DFT results

Cs2PdS2 in Cmc21 | PET-OMAD-S (machine-learned potential) | E_form: -0.93 eV per atom
Mo2S2SeTe in R3m, Mo_S^× (site 2 of 2), 24-atom cell, from the pure elements | rVV10 | E_form: 5.02 eV
SrFe2P4 in I4/mmm, Se_P, 1 in 16 | HSE | DOS within ~0.4 eV of EF: 0.367 states/eV per atom
SrMnTeO6 in P312 | PBEsol+DMFT | largest screened d-shell local moment in the paramagnetic phase: 2.973 μ_B | instantaneous d-shell moment (maximum over sites): 3.174 μ_B